First-principles data

With r2SCAN+rVV10, we obtain for SnC2N2Te2 (space group #2) a heat of formation of 0.38 eV per atom.

Calculations on Mg4IrAuSn2 (space group #187) with HSE (remark: doubtful: it includes the strain energy of another functional's geometry) yield a heat of formation of -0.40 eV per atom.

Calculations on TiWRhAl3 (space group #38) with HSE yield a heat of formation of -0.51 eV per atom.

Calculations on KCuTe (space group #63) with r2SCAN+D3(BJ)-ATM yield a heat of formation of -0.53 eV per atom.

Calculations on BaSrPtO3 (space group #12) with vdW-DF2 yield a heat of formation of -2.37 eV per atom.

Calculations on HfSi2S6 (space group P-31m) with LDA (remark: doubtful: it includes the strain energy of another functional's geometry) yield a heat of formation of -0.97 eV per atom.

With HSE, we obtain for YZr2N3 (space group #139) (remark: doubtful: it includes the strain energy of another functional's geometry) a heat of formation of -1.82 eV per atom.

With PET-OMAD-S (machine-learned potential), we obtain for Y2CuPt (space group #225) a heat of formation of -0.75 eV per atom.

With LDA, we obtain for Cu2CdGeS2Te2 (space group #5) a heat of formation of -0.27 eV per atom.

With GGA-PBEsol, we obtain for Y2RuNiZn (space group Imm2) a heat of formation of -0.41 eV per atom.

Calculations on ordered Sn0.25Ge0.75S0.25Te0.75 (space group #6) with optB88-vdW yield a heat of formation of -0.25 eV per atom.

Calculations on Ag5Cu (space group #123) with PET-OMat-S (machine-learned potential) yield a heat of formation of 0.04 eV per atom.